Calculated properties

SnI2Cl6 in P-1 (element: Sn) was studied in r2SCAN, where its site-to-site spread in ¹¹⁹Sn isomer shift (δ_max − δ_min) equals 0.00 mm/s and its ΔE_Q(¹¹⁹Sn) equals 1.62 mm/s.